Simulation summary

HSE06 hybrid DFT run on V_N defect in the interface region of Al2O3 on GaN(0001), 6.1 Å inside GaN from its N-polar (000-1) interface with Al2O3 (interface 2), bonded to 4 Ga (remark: one site in one model; shallow levels aren't counted) finished: stable charge state at the VBM of GaN = 3 e, stable defect charge state at E_F = E_C of GaN = -1 e
HISS run on Ga dangling bond (backed by three N) with added O near the interface of SiO2 on the polar faces of GaN, in the GaN, 0.6 Å away from interface 1 with SiO2, gallium face (0001) (remark: one site in one model; shallow levels aren't counted; a lower structure may be missing; the passivant also bonds to other atoms; a nearby site is lower; a lower state of another sort isn't counted) finished: stable charge state at the VBM of GaN = 1 e, stable defect charge state at E_F = E_C of GaN = -1 e
r2SCAN meta-GGA run on an N vacancy near the interface of Si3N4 on the polar faces of GaN, 3.9 Å into the GaN from interface 1, the Ga face, (0001), of GaN against Si3N4, at a site bonded to 4 Ga (remark: one site in one model; shallow levels aren't counted) finished: stable charge state at the VBM of GaN = 1 e, stable defect charge state at E_F = E_C of GaN = 0.00 e